Crystal & Space group & Case & Method & Mean outward shift of the defect site's first shell of neighbours [Å] & Largest shift of a host atom [Å] \\
\hline
Rb2PdHg2Cl8 & C2/m & neutral Pd-on-Hg antisite, 26-atom cell & HSE06 & -0.007 & 0.937 \\
intermetallic Ni$_2$MnIn & Fm$\bar{3}$m, No. 225 & neutral manganese vacancy defect (VMn), simulation box of 32 atoms & PBEsol & 0.043 & 0.049 \\
calcium yttrium zirconium nitride CaY$_3$Zr$_2$N$_6$ & C2/m, No. 12 & neutral nitrogen vacancy defect (VN) (next to 1 Ca, 3 Y and 2 Zr), simulation box of 36 atoms & r²SCAN & 0.084 & 0.146 \\
tungsten molybdenum chromium carbide W$_4$Mo$_3$CrC$_8$ & Amm2, No. 38 & neutral molybdenum vacancy defect (VMo) (site 3 of 3), simulation box of 32 atoms & r²SCAN & 0.100 & 0.109 \\
copper vanadium selenide Cu$_3$VSe$_4$ & P$\bar{4}$3m, No. 215 & neutral copper vacancy defect (Va$_\text{Cu}$), simulation box of 32 atoms & PBEsol & -0.107 & 0.109 \\
La7In & Fm-3m & neutral La vacancy (next to 2 In and 10 La), 32-atom cell & r²SCAN & -0.145 & 0.228 \\
rubidium indium molybdenum oxide RbInMo$_2$O$_8$ & P$\bar{3}$m1, No. 164 & neutral oxygen vacancy defect (VO) (3-fold site), simulation box of 36 atoms & r²SCAN & -0.422 & 0.850 \\
ZrHf$_5$N$_4$O$_6$ & Cm, No. 8 & neutral hafnium vacancy defect (VHf) (site 3 of 5), simulation box of 32 atoms & r²SCAN & 0.163 & 0.372 \\
intermetallic Ti$_3$Ir$_4$In & P4/mmm, No. 123 & neutral titanium vacancy defect (VTi) (site 3 of 3), simulation box of 32 atoms & r²SCAN & -0.071 & 0.244 \\
intermetallic NbMnAu$_2$ & P4/mmm, No. 123 & neutral gold-on-manganese antisite (AuMn), simulation box of 32 atoms & PBEsol & 0.044 & 0.061 \\
intermetallic YRh$_2$Sn & P6$_3$/mmc, No. 194 & neutral rhodium-on-yttrium antisite (RhY), simulation box of 32 atoms & r²SCAN & -0.154 & 0.174 \\
Cs2SiH6 & Fm-3m & neutral Cs vacancy, 36-atom cell & r²SCAN & 0.073 & 0.080 \\
Cs2TeCl4I2 & I4/m & neutral Cl-on-I antisite, 36-atom cell & r²SCAN & -0.036 & 0.094 \\
Ni$_6$Pt$_2$Ge$_3$Si$_5$ & Pm, No. 6 & neutral silicon vacancy defect (VSi) (site 4 of 5), simulation box of 32 atoms & r²SCAN & 0.083 & 0.156 \\
scandium gallium silicide Sc$_4$Ga$_3$Si & Pmm2, No. 25 & neutral silicon vacancy defect (VSi), simulation box of 32 atoms & r²SCAN & 0.023 & 0.131 \\
Cd4Hg3S6Se & R3m & neutral S vacancy (site 1 of 6), 42-atom cell & r²SCAN & -0.277 & 0.670 \\